triclinic V3Cr6Mo3Ge4 in P1 / r2SCAN / D_calc: 8.360 g/cm³ / average nearest-neighbor distance ⟨dNN⟩: 2.397 Å / lattice parameter along the a axis: 6.621 Å / lattice parameter b: 6.625 Å / unit-cell edge length c: 6.644 Å / average distance between Mo and its 14 nearest neighbours: 2.736 Å
tetragonal Zr2Cu2GeSiSb2 in P-4m2, V_{Si}⁰ center, 32-site supercell / HSE06 / density of electronic states g(E) within roughly 0.4 eV on either side of the Fermi level: 0.201 states/eV per atom